Simulation summary

1. scheelite-type lanthanum arsenate: HSE06@PBE calculated band gap 6.20 eV
2. tetragonal La₂ZnN₂ in I4/mmm: rev-vdW-DF2 calculated band gap 0.00 eV
3. Sc5Co4Ni in P4/mmm, +2.4% uniaxial strain along [100], other dimensions held: HSE06 calculated band gap 0.00 eV
4. Mn2BiS in C2/m: HSEsol calculated band gap 0.00 eV
5. monoclinic Na₂SiN₂ in C2/m: r2SCAN+D3(BJ) calculated band gap 0.48 eV
6. triclinic Cd₃ZnSSe₂Te in P1: TPSSh calculated band gap 1.53 eV
7. HfSi5C6 in R3: HSE06 calculated band gap 2.22 eV
8. cubic BiRuTa in F4̄3m, lattice parameters set to TaRuSb values: PBEsol calculated band gap 0.70 eV
9. tetragonal InKMg₂S₄ in I4̄2m, lattice parameters set to Mg₂AgInS₄ values: TASK calculated band gap 4.55 eV
10. Hf4ZnP in I422: r2SCAN calculated band gap 0.00 eV
11. tetragonal Ni₂PtMo in I4̄m2: HSE06 calculated band gap 0.00 eV
12. rhombohedral GaIn₃Mg₂O₈ in R3̄m, -3.6% isotropic strain within the (112̄0) plane: HSEsol+SOC calculated band gap 3.68 eV